DFT results

| formula | space group | system | method | remark | result |
|---|---|---|---|---|---|
| KScO2 | R-3m | K vacancy, in the growth that favours it most | r2SCAN with HSE06 band edges | further charges may be stable | formation energy ΔEf with the Fermi level at the center of the bandgap -0.70 eV |
| V7O13 | P-1 | neutral V vacancy, site 2i at 0.22 0.78 0.55, V-rich | r2SCAN+U | - | formation energy 4.05 eV |
| orthorhombic ScNbCo₂Bi₂(001) surface | Pmn2₁, No. 31 | terminated by Co over NbBi, from the bulk band edges | r²SCAN | - | conduction band minimum below the vacuum level 3.06 eV |
| ZrO2 | Pca21 | Ba on Zr's site | DD-RSH-CAM | - | (0/−2) level relative to the valence band maximum 2.28 eV; (0/−2) level's depth below the conduction band minimum 4.16 eV |
| Si | - | interstitial antimony diffusion, +1 charge state | RPA+ on HSE06's orbitals | In r2SCAN a form with the displaced host atom further from the guest, or the host further rearranged, lies up to 0.3 eV below the lowest compact form | migration barrier in all three dimensions 0.78 eV |
| B-Ta2O5 | C2/c | Mn on Ta's site | r2SCAN with HSE06 band edges | - | emission linewidth at 300 K for hole capture by the -2 charge state 0.68 eV |
| cubic Cr₃Rh(111) surface | Pm3̄n, No. 223 | terminated by 3 Cr over Rh | r²SCAN | - | work function Φ 3.97 eV |
| chalcopyrite ZnSnP₂ | - | carbon dopant on a phosphorus site (C_P), in the growth that favours it most | r2SCAN with HSE06 band edges | - | formation energy ΔEf with the Fermi level at the center of the bandgap 2.26 eV |